Computed values

Crystal & Space group & Case & Method & Carbon-13 contact hyperfine coupling [MHz] & b(¹³C) (where A∥ = a + 2b) [MHz] & Integrated spin magnetization in the atom's Voronoi volume [electrons] & l = 0 projected spin population in the atom's PAW sphere [electrons] & PAW-sphere p spin population of the atom [electrons] \\
\hline
4H-SiC & P6$_{3}$mc, No. 186 & Mg$_\text{Si}$–Mg$_\text{Si}$ center, 4H polytype, charge -1, spin 3/2, on the hexagonal site of Si and the quasi-cubic site of Si, about C1 symmetry, nucleus: C with 3 Si at 1.85 to 1.87 Å and 1 Mg at 2.17 Å, 3.52 Å from the atom with the most spin & HSE06 & 15.5 & 17.4 & 0.551 & 0.017 & 0.294 \\
C & Fd-3m, No. 227 & In$_\text{C}$, charge +1, spin 1, about C3v symmetry, nucleus: C with 4 C at 1.52 to 1.54 Å, 3.67 Å from the atom with the most spin, mean of 6 alike & HSE06 & 2.74 & 0.97 & 0.012 & 0.001 & 0.008 \\